Computed values

Calculations on a neutral Se antisite on the S site (next to 3 In) in InGa3Se2S2 in P3m1 (supercell size: 32 atoms, reference: pure elements) with MACE-MPA-0+D3(BJ) (machine-learned potential) yield a formation energy of 0.25 eV.
Calculations on a neutral Ga antisite on the Te site in a sheet of gallium telluride (supercell of 36 atoms, under tellurium-rich conditions) with GGA-PBE (remark: doubtful: it includes the strain energy of another functional's geometry) yield a formation energy of 2.82 eV.